| Crystal | Space group | Method | Average interband ε₂ between 800 and 2500 nm |
|---|---|---|---|
| LaRh2Bi2 | P21/m | r2SCAN | 34 |
| La3TiAs5 | P63/mcm | r2SCAN | 15 |